Within r²SCAN, an Ag atom occupying a Ti lattice site (Ag(Ti)) in rutile TiO2 [P42/mnm] (in the q = +1 charge state) (remark: such values missed their lab check, which had only other elements; metastable, as the same atoms form a lower defect) is found to have an initial-state Ti 2p binding-energy shift from the perfect crystal (mean over 2 atoms 3.0 Å from the defect's centre) of -0.03 eV.